crystal	symmetry	case	theory	remark	result
LiAg₃C₂O₆	P1	-	GGA-PBE	-	hole effective mass (harmonic mean over directions) 1.169 m_e
NaLiTaNbO₆	R3	-	GGA-PBEsol	-	hole effective mass (harmonic mean over directions) 2.753 m_e; energy of mixing ΔE_mix (reference states: Li₂TaNbO₆ and Na₂TaNbO₆, both in space group R3) 18.05 meV per atom
Bi₂Sb₂Te₅Se	Cm	-	DFT-LDA	doubtful	hole effective mass (harmonic mean over directions) 0.288 m_e
Si2N2O	Cmc21	-	SCAN	-	hole effective mass (harmonic mean over directions) 2.376 m_e
ordered GeS₀.₅Se₀.₅	P2₁/m	-	r2SCAN+rVV10+SOC	-	hole effective mass (harmonic mean over directions) 0.541 m_e
ZnGeBr₆	R3	-	GLLB-SC	-	hole effective mass (harmonic mean over directions) 1.177 m_e
WMoS2Se2	Cm	sheet, 5 layers	DFT-LDA	-	hole effective mass (harmonic mean over directions) 0.828 m_e
ordered SnS₁.₅Se₀.₅	Pm	freestanding sheet, 3 layers	r2SCAN+rVV10	-	hole effective mass (harmonic mean over directions) 0.536 m_e
Ba2SnPbZr4O12	Amm2	-	GGA-PBEsol	doubtful	hole effective mass (harmonic mean over directions) 1.140 m_e
ordered Sn₀.₇₅Si₀.₂₅C	P-43m	-	r2SCAN meta-GGA	-	hole effective mass (harmonic mean over directions) 0.502 m_e; maximum zone-centre phonon frequency ω_max of the modelled cell 698.4 cm-1; energy of mixing ΔE_mix (reference states: SiC and SnC, both in space group F-43m) 72.10 meV per atom
LaY₂LuO₆	Cm	-	GGA-PBE	doubtful	hole effective mass (harmonic mean over directions) 1.134 m_e
In₂GaAl₃Sb₅As	Cm	-	r2SCAN meta-GGA	-	hole effective mass (harmonic mean over directions) 0.122 m_e; energy of mixing ΔE_mix (reference states: In₂GaAl₃Sb₆ and In₂GaAl₃As₆, both in space group Cm) 7.477 meV per atom
Be₃ZnS₂Te₂	R3m	-	r2SCAN meta-GGA	-	hole effective mass (harmonic mean over directions) 0.356 m_e; modulus of rigidity (Hill average) 43.84 GPa; E_Hill 108.8 GPa; elastic constant C11 133.2 GPa; elastic constant C12 41.88 GPa
GeBi₂Te₄	R3m	-	r2SCAN+rVV10	-	hole effective mass (harmonic mean over directions) 0.436 m_e
ordered WS₀.₅Se₁.₅	C2/m	freestanding sheet, 2 layers	optB88-vdW	-	hole effective mass (harmonic mean over directions) 1.095 m_e
HfSSe	P21/m	sheet, 2 layers	optB88-vdW	-	hole effective mass (harmonic mean over directions) 0.215 m_e
α-mercury(I) molybdate	-	-	rev-vdW-DF2	-	hole effective mass (harmonic mean over directions) 0.553 m_e
ordered Mg₀.₅Zn₀.₅Se	P3m1	-	PBE+D3	-	hole effective mass (harmonic mean over directions) 0.349 m_e
AlInGa₄N₆	Cm	-	GGA-PBE	-	hole effective mass (harmonic mean over directions) 0.432 m_e; energy of mixing ΔE_mix (reference states: AlIn₅N₆ and AlGa₅N₆, both in space group P31m) 17.61 meV per atom
Janus SnSSe	P3m1	sheet, 3 layers	DFT-LDA	-	hole effective mass (harmonic mean over directions) 0.386 m_e
2H-MoTe2	P63/mmc	-	vdW-DF-cx	-	hole effective mass (harmonic mean over directions) 1.404 m_e
aluminium trichloride	C2/m	-	rSCAN	-	hole effective mass (harmonic mean over directions) 1.514 m_e
Al₆As₂PSb₃	P31m	-	GGA-PBEsol	doubtful: the gap is so narrow that the bands may be inverted	hole effective mass (harmonic mean over directions) 0.241 m_e
SnBiSbTe₄	R3m	freestanding sheet, 1 layer	rev-vdW-DF2	-	hole effective mass (harmonic mean over directions) 0.176 m_e
ordered SnS₀.₂₅Se₁.₇₅	Pm	-	PBE+D3(BJ)	-	hole effective mass (harmonic mean over directions) 0.664 m_e
ScSbSe₂Te	R3m	-	PBE+D3(BJ)	doubtful: the gap is so narrow that the bands may be inverted	hole effective mass (harmonic mean over directions) 0.189 m_e
Pb3ZrTiSnO9	Pm	-	DFT-LDA	doubtful	hole effective mass (harmonic mean over directions) 0.653 m_e
Ga₃Al₂P₄As	Cm	-	GGA-PBEsol	-	hole effective mass (harmonic mean over directions) 0.261 m_e; modulus of rigidity (Hill average) 48.02 GPa; E_Hill 120.7 GPa; Poisson's ratio (Hill) 0.257; empirical Vickers hardness estimate 7.251 GPa
InGaSe2	P63mc	-	GLLB-SC	-	hole effective mass (harmonic mean over directions) 0.212 m_e
Al3In3Ga2P6As2	P1	-	r2SCAN+rVV10	-	hole effective mass (harmonic mean over directions) 0.314 m_e
Mg2CdZn3Se6	P31m	-	PBE+D3(BJ)+U	-	hole effective mass (harmonic mean over directions) 0.381 m_e; energy of mixing ΔE_mix (reference states: MgZnSe₂ and CdZnSe₂, both in space group P3m1) -0.797 meV per atom
Bi₄SeS₄Te	Cm	-	revTPSS	-	hole effective mass (harmonic mean over directions) 0.240 m_e